First-principles data

Formula; Space group; System; Method; Result
GeSi3O8; C2/m; under biaxial strain of +2.25% in the (010) plane, other dimensions fixed; DFT (PBE); electron band mass 0.38 m0
HZO; P-4m2; uniaxial [001] strain of +2%; DFT (PBE); "lowest zone-center optical phonon frequency (negative if imaginary) 40.48 cm⁻¹; mean high-frequency relative permittivity 5.209; direction-averaged n(0) 2.282; Δn (ne − no) -0.140"
HfZr3S8; Amm2; -; rSCAN; electron band mass 0.23 m0
ZrS2; P42/nmc; -; HSE06@PBE; calculated smallest direct gap 2.027 eV
silica; Ima2; under biaxial strain of +1.5% in the (001) plane, other dimensions fixed; PET-OMat-S (machine-learned potential); "energy difference ΔE with respect to the unstrained lattice 3.242 meV per atom; mean in-plane stress (negative in compression) 1.867 GPa"
GaTaCGe; R3m; -; DFT (PBEsol); "mass density 8.652 g/cm³; mean distance to the closest neighbouring atom 2.095 Å; unit-cell parameter a 3.211 Å; mean first-shell distance at the Ta site 1.950 Å"
nickel titanate; R3c; biaxial ε∥ = +2%, (0001) plane; r2SCAN meta-GGA; calculated smallest direct gap 2.299 eV
CsCl-type TiRu; -; -; DFT (PBE); bulk modulus K 218 GPa